Relaxed structures from a DFT study of an ordered monolayer of the amine C4H11N (R-NH2 → RNH2*, R = butyl) on bare tetragonal SrTiO3(001), TiO2-ended

They can include metastable forms, forms that only their symmetry keeps from distorting, and reference structures, such as a clean host or a free molecule. Many lattices were held, and may come from another functional. Learned potentials proposed many of the starting structures, and made any amorphous part.

A slab (12 C, 33 H, 3 N, 32 O, 8 Sr and 12 Ti atoms), relaxed in rev-vdW-DF2 with the first 20 atoms held:
100
Lattice="5.5023 0 0 0 11.0046 0 0 0 36" pbc="T T F"
O 1.368 1.44 1.019
O 4.113 1.425 1.011
O 1.376 4.192 1.007
O 4.133 4.176 1
O 1.368 6.943 1.019
O 4.113 6.927 1.011
O 1.376 9.694 1.007
O 4.133 9.678 1
Ti 2.747 2.672 1.094
Ti 5.495 5.42 1.092
Ti 2.747 8.175 1.094
Ti 5.495 10.922 1.092
Sr 5.501 2.709 2.84
Sr 2.739 5.46 2.839
Sr 5.501 8.211 2.84
Sr 2.739 10.963 2.839
O 5.492 0.015 2.94
O 2.755 2.787 2.94
O 5.492 5.518 2.94
O 2.755 8.289 2.94
O 1.528 1.249 4.903
O 4.287 1.564 4.888
Ti 2.756 2.696 4.884
O 1.227 3.998 4.925
O 3.961 4.304 4.92
Ti 5.477 5.453 4.94
O 1.528 6.751 4.906
O 4.288 7.063 4.906
Ti 2.753 8.192 4.935
O 1.221 9.508 4.947
O 3.963 9.815 4.922
Ti 5.479 10.948 4.932
O 5.458 0.035 6.897
O 2.775 2.692 6.867
Sr 0.008 2.778 6.93
O 5.476 5.493 6.878
O 2.774 8.229 6.892
Sr 2.722 5.529 6.978
Sr 5.496 8.264 6.989
Sr 2.738 10.994 6.951
Ti 2.768 2.804 8.698
Ti 5.501 0.126 8.817
O 4.163 4.037 8.81
O 1.437 4.081 8.82
Ti 5.453 5.581 8.812
O 1.319 6.843 8.812
Ti 2.742 8.366 8.812
O 1.382 9.614 8.823
O 1.355 1.37 8.867
O 4.078 6.787 8.894
O 4.136 9.555 8.879
O 4.079 1.315 8.952
H 2.492 6.785 10.683
H 1.238 4.738 10.758
H 5.07 3.172 11.036
N 0.317 5.109 11.043
N 2.554 7.754 11.022
H 5.298 9.763 10.958
N 5.49 10.768 11.037
H 1.623 8.038 11.343
H 2.046 10.681 11.3
H 4.641 0.22 11.389
H 4.536 7.621 11.583
C 5.035 4.053 11.7
H 3.977 4.375 11.726
H 0.451 5.91 11.667
C 1.169 0.057 11.856
H 1.284 1.154 11.896
C 3.579 7.914 12.053
H 3.656 8.986 12.302
H 1.035 3.292 13.062
C 0.013 3.718 13.112
H 3.253 6.035 13.08
H 4.494 1.82 13.237
H 1.032 9.368 13.2
C 3.334 7.11 13.332
C 1.096 10.473 13.267
H 0.099 4.65 13.706
H 3.219 10.548 13.694
H 0.153 10.797 13.748
C 4.582 2.747 13.834
H 2.352 7.4 13.757
H 3.564 3.183 13.862
H 5.397 7.002 13.976
H 2.319 0.956 14.241
C 2.269 10.859 14.167
C 4.418 7.312 14.392
H 4.515 8.389 14.619
H 0.545 1.971 15.252
C 5.038 2.413 15.253
H 4.024 5.459 15.474
H 2.111 9.149 15.513
C 2.164 10.249 15.565
H 4.358 1.7 15.745
C 4.136 6.537 15.678
H 5.079 3.32 15.879
H 3.2 6.882 16.148
H 1.255 10.599 16.081
H 3.029 10.512 16.195
H 4.945 6.659 16.415

A slab (12 C, 33 H, 3 N, 32 O, 8 Sr and 12 Ti atoms), relaxed in rev-vdW-DF2 with the first 20 atoms held:
100
Lattice="-5.5023 5.5023 0 -5.5023 -5.5023 0 0 0 36" pbc="T T F"
O -6.892 -4.077 1.011
O -4.134 -4.062 1.019
O -9.629 -1.311 1.007
O -6.871 -1.326 1
O -4.126 -1.31 1.007
O -1.369 -1.326 1
O -6.892 1.425 1.011
O -4.134 1.44 1.019
Ti -5.509 -0.082 1.092
Ti -8.258 2.672 1.094
Ti -2.755 2.672 1.094
Ti -5.51 5.42 1.092
Sr -5.503 -2.794 2.84
Sr -8.266 -0.042 2.839
Sr -2.763 -0.042 2.839
Sr -5.503 2.709 2.84
O -5.512 -5.487 2.94
O -8.249 -2.715 2.94
O -2.747 -2.715 2.94
O -5.512 0.015 2.94
O -4.28 -1.517 4.868
O -1.52 -1.213 4.946
Ti -5.518 -0.049 4.934
O -9.484 1.243 4.886
O -3.975 1.243 4.857
O -6.738 1.529 4.949
Ti -8.277 2.713 4.929
Ti -2.77 2.696 4.894
O -4.28 3.993 4.881
Ti -5.511 5.453 4.936
O -6.743 -3.963 4.954
O -7.026 -1.22 4.97
O -2.814 -2.711 6.88
O -10.93 0.006 6.896
O -5.372 0.008 6.873
Sr -5.552 2.732 6.939
O -2.877 2.755 6.878
Sr -5.519 -2.765 6.958
Sr -8.277 0.006 6.957
Sr -2.752 -0.025 6.971
O -6.844 -1.381 8.725
O -6.888 1.343 8.714
Ti -2.768 2.69 8.711
Ti -2.881 -2.719 8.807
Ti -5.591 0.041 8.783
O -1.422 1.402 8.8
O -6.814 4.116 8.805
Ti -5.478 5.396 8.821
O -4.149 -4.057 8.887
O -4.06 -1.325 8.933
O -4.16 1.449 8.943
O -9.569 -1.3 8.993
H -6.747 2.748 10.788
H -5.505 -4.142 10.929
H -7.742 1.43 10.922
N -5.767 -5.13 11.022
N -7.717 2.455 10.963
H -6.302 -2.084 11.058
H -4.536 -0.557 11.071
N -5.491 -0.183 11.075
H -1.287 0.33 11.093
H -7.472 -0.811 11.304
C -6.464 -1.145 11.615
H -5.492 0.713 11.572
H -9.49 -0.154 11.955
H -5.239 4.114 12.02
C -10.572 -0.3 12.121
H -3.862 -2.709 12.197
C -2.775 -2.511 12.203
H -2.657 -1.411 12.186
H -7.329 -3.357 12.951
C -6.438 -1.399 13.12
H -8.492 -2.063 13.174
H -5.439 -1.759 13.43
H -6.558 2.569 13.444
C -5.472 -5.325 13.518
C -7.506 -2.423 13.513
H -7.806 1.313 13.462
C -7.655 2.409 13.473
H -5.29 -4.236 13.589
H -1.061 0.041 13.645
H -6.603 -0.455 13.674
H -9.153 -0.357 14.537
H -4.873 3.876 14.548
C -10.237 -0.534 14.65
H -3.81 -2.691 14.804
C -2.718 -2.523 14.774
H -2.58 -1.425 14.787
C -7.542 -2.716 15.011
H -2.819 2.049 15.265
H -6.578 -3.118 15.359
H -7.744 -1.803 15.593
C -10.676 -0.093 16.045
H -7.732 1.268 16.035
C -7.572 2.359 16.012
H -6.484 2.534 16.02
H -4.962 -4.527 16.213
H -0.753 -0.244 16.191
H -10.15 -0.661 16.829
H -7.986 2.777 16.943

A slab (12 C, 33 H, 3 N, 32 O, 8 Sr and 12 Ti atoms), relaxed in rev-vdW-DF2 with the first 20 atoms held:
100
Lattice="5.5023 0 0 0 11.0046 0 0 0 36" pbc="T T F"
O 1.368 1.44 1.019
O 4.113 1.425 1.011
O 1.376 4.192 1.007
O 4.133 4.176 1
O 1.368 6.943 1.019
O 4.113 6.927 1.011
O 1.376 9.694 1.007
O 4.133 9.678 1
Ti 2.747 2.672 1.094
Ti 5.495 5.42 1.092
Ti 2.747 8.175 1.094
Ti 5.495 10.922 1.092
Sr 5.501 2.709 2.84
Sr 2.739 5.46 2.839
Sr 5.501 8.211 2.84
Sr 2.739 10.963 2.839
O 5.492 0.015 2.94
O 2.755 2.787 2.94
O 5.492 5.518 2.94
O 2.755 8.289 2.94
O 1.558 1.232 4.857
O 4.306 1.543 4.926
Ti 2.691 2.708 4.937
O 3.977 4.286 4.92
Ti 5.414 5.483 4.943
O 1.536 6.737 4.915
O 4.295 7.05 4.852
Ti 2.701 8.214 4.888
O 1.265 9.484 4.911
Ti 5.448 10.998 4.935
O 1.233 4.001 4.985
O 4.01 9.791 4.953
O 0.12 0.023 6.867
O 2.76 2.706 6.894
Sr 2.646 5.446 6.931
O 5.384 5.589 6.908
O 2.819 8.198 6.86
Sr 5.484 8.255 6.893
Sr 2.72 0.001 6.963
Sr 5.422 2.763 6.996
O 1.388 6.901 8.722
Ti 2.684 8.236 8.696
O 4.222 9.568 8.719
O 4.148 1.31 8.789
Ti 2.595 2.744 8.816
O 1.401 4.121 8.771
Ti 5.336 5.559 8.849
Ti 5.407 10.985 8.784
O 1.384 1.383 8.938
O 4.169 4.127 8.868
O 1.503 9.628 8.901
O 4.101 6.882 9.142
H 1.689 5.593 10.427
H 4.236 2.96 10.611
N 0.798 5.502 10.938
N 3.36 2.587 11.008
N 0.002 10.779 11.034
H 3.464 1.571 11.079
H 0.829 10.174 11.08
H 3.42 10.543 11.139
H 0.772 4.549 11.313
H 0.245 0.691 11.424
H 0.577 7.489 11.53
H 4.353 9.096 11.47
C 4.32 10.18 11.674
C 0.707 6.502 12.011
H 2.877 4.287 12.124
C 3.042 3.21 12.295
H 0.921 2.743 12.367
H 4.098 6.426 12.468
H 1.653 6.541 12.594
H 1.974 1.489 13.037
C 1.831 2.586 12.981
H 3.899 3.137 12.995
C 5.059 6.19 12.962
H 5.049 5.099 13.149
C 4.2 10.456 13.17
H 4.188 0.546 13.345
H 2.053 10.235 13.261
H 2.94 8.744 13.565
H 5.1 10.079 13.695
C 2.944 9.83 13.777
H 5.161 7.992 14.166
H 1.455 4.231 14.338
C 5.167 6.898 14.312
C 1.632 3.141 14.394
H 5.03 2.618 14.661
H 0.647 6.659 14.763
H 3.062 6.736 14.871
H 2.575 3.019 14.957
H 0.662 1.382 15.246
C 0.497 2.469 15.164
C 4.056 6.488 15.279
C 2.823 10.068 15.281
H 2.798 0.142 15.511
H 4.077 5.4 15.458
H 1.909 9.613 15.695
H 3.684 9.637 15.819
H 0.407 2.873 16.185
H 4.154 6.99 16.253

A slab (4 C, 11 H, 1 N, 16 O, 4 Sr and 6 Ti atoms), relaxed in rev-vdW-DF2 with the first 10 atoms held:
42
Lattice="5.5023 0 0 0 5.5023 0 0 0 36" pbc="T T F"
O 1.368 1.44 1.019
O 4.113 1.425 1.011
O 1.376 4.192 1.007
O 4.133 4.176 1
Ti 2.747 2.672 1.094
Ti 5.495 5.42 1.092
Sr 5.501 2.709 2.84
Sr 2.739 5.46 2.839
O 5.492 0.015 2.94
O 2.755 2.787 2.94
O 1.522 1.254 4.886
O 4.289 1.564 4.858
Ti 2.762 2.661 4.949
O 3.973 4.309 4.933
Ti 5.475 5.438 4.899
O 1.227 4.023 4.987
O 5.433 0.136 6.87
O 2.793 2.67 6.896
Sr 2.716 5.432 6.946
Sr 5.502 2.72 6.975
O 1.33 4.177 8.707
Ti 5.485 5.433 8.708
Ti 2.77 2.623 8.846
O 4.105 4.18 8.777
O 1.364 1.402 8.893
O 4.133 1.416 9.023
H 2.424 4.325 10.643
H 0.617 2.544 11.002
N 2.538 3.359 10.979
H 4.94 4.597 11.018
H 0.803 0.192 11.311
H 3.387 3.324 11.55
C 1.356 2.903 11.739
C 0.036 5.077 11.818
H 4.148 1.23 11.991
H 1.671 2.034 12.34
C 4.624 0.478 12.641
C 0.71 3.967 12.629
H 3.824 5.395 13.126
H 5.45 3.47 13.259
H 1.454 4.397 13.329
H 5.178 1 13.44

A slab (4 C, 11 H, 1 N, 16 O, 4 Sr and 6 Ti atoms), relaxed in rev-vdW-DF2 with the first 10 atoms held:
42
Lattice="5.5023 0 0 0 5.5023 0 0 0 36" pbc="T T F"
O 1.368 1.44 1.019
O 4.113 1.425 1.011
O 1.376 4.192 1.007
O 4.133 4.176 1
Ti 2.747 2.672 1.094
Ti 5.495 5.42 1.092
Sr 5.501 2.709 2.84
Sr 2.739 5.46 2.839
O 5.492 0.015 2.94
O 2.755 2.787 2.94
O 1.527 1.245 4.898
O 4.29 1.567 4.917
Ti 2.758 2.687 4.947
O 1.209 4 4.918
O 3.958 4.322 4.93
Ti 5.489 5.439 4.894
O 5.501 0.012 6.876
O 2.736 2.727 6.892
Sr 2.748 0.021 6.978
Sr 0.004 2.758 6.973
Ti 0.002 0.072 8.718
O 1.34 1.334 8.849
Ti 2.761 2.851 8.836
O 4.153 4.059 8.829
O 4.102 1.289 8.885
O 1.383 4.108 8.876
H 1.777 1.905 10.99
N 2.615 2.496 11.051
H 3.898 4.896 11.148
H 3.412 1.879 11.236
H 1.638 4.194 11.758
C 2.491 3.561 12.059
C 3.764 4.4 12.127
H 5.241 1.239 12.337
H 4.634 3.728 12.256
H 2.885 0.603 13.131
H 2.262 3.142 13.062
C 5.044 0.744 13.305
C 3.751 5.43 13.256
H 0.406 0.093 13.518
H 5.012 1.525 14.082
H 3.6 4.923 14.226

A slab (4 C, 11 H, 1 N, 16 O, 4 Sr and 6 Ti atoms), relaxed in rev-vdW-DF2 with the first 10 atoms held:
42
Lattice="5.5023 0 0 0 5.5023 0 0 0 36" pbc="T T F"
O 1.368 1.44 1.019
O 4.113 1.425 1.011
O 1.376 4.192 1.007
O 4.133 4.176 1
Ti 2.747 2.672 1.094
Ti 5.495 5.42 1.092
Sr 5.501 2.709 2.84
Sr 2.739 5.46 2.839
O 5.492 0.015 2.94
O 2.755 2.787 2.94
O 1.53 1.246 4.906
O 4.286 1.557 4.947
O 1.217 3.998 4.882
O 3.97 4.317 4.932
Ti 5.475 5.434 4.894
Ti 2.733 2.687 4.953
O 2.72 2.798 6.896
O 0.069 5.474 6.876
Sr 5.462 2.74 6.967
Sr 2.726 5.494 6.982
Ti 5.429 5.498 8.714
O 4.169 1.351 8.78
Ti 2.636 2.763 8.85
O 4.206 4.12 8.842
O 1.395 1.394 8.872
O 1.439 4.166 8.958
H 4.19 2.79 10.843
H 3.229 0.58 11.019
N 3.187 2.651 11.022
H 0.827 1.441 11.357
H 2.86 3.451 11.571
C 2.953 1.379 11.73
H 1.381 4.607 11.659
C 1.509 1.172 12.185
H 3.614 1.303 12.613
H 4.659 4.979 12.639
C 1.322 5.205 12.587
H 1.278 1.837 13.04
H 2.173 4.907 13.23
C 0.02 4.865 13.309
H 0.027 3.822 13.663
H 5.36 0.013 14.186

A slab (4 C, 11 H, 1 N, 16 O, 4 Sr and 6 Ti atoms), relaxed in rev-vdW-DF2 with the first 10 atoms held:
42
Lattice="5.5023 0 0 0 5.5023 0 0 0 36" pbc="T T F"
O 1.368 1.44 1.019
O 4.113 1.425 1.011
O 1.376 4.192 1.007
O 4.133 4.176 1
Ti 2.747 2.672 1.094
Ti 5.495 5.42 1.092
Sr 5.501 2.709 2.84
Sr 2.739 5.46 2.839
O 5.492 0.015 2.94
O 2.755 2.787 2.94
O 1.563 1.214 4.87
O 4.316 1.545 4.896
Ti 2.677 2.713 4.949
O 1.248 3.985 4.935
Ti 5.43 5.501 4.896
O 4.005 4.29 4.969
O 0.051 0.082 6.875
O 2.744 2.689 6.893
Sr 5.435 2.766 6.966
Sr 2.704 5.478 6.976
Ti 5.423 0.01 8.712
Ti 2.635 2.718 8.841
O 1.404 4.131 8.827
O 4.182 4.151 8.782
O 4.177 1.383 8.878
O 1.408 1.361 8.96
H 3.938 3.449 10.882
N 3.055 2.947 11.022
H 0.456 2.614 11.08
H 1.908 4.645 11.317
H 3.279 2.032 11.422
C 2.118 3.711 11.863
C 0.828 2.926 12.074
H 4.82 0.543 12.193
H 0.076 3.6 12.523
H 1.75 1.02 12.559
H 2.571 3.974 12.842
C 0.99 1.703 12.979
C 5.184 0.931 13.161
H 4.398 1.58 13.583
H 5.306 0.074 13.841
H 1.371 2.024 13.967
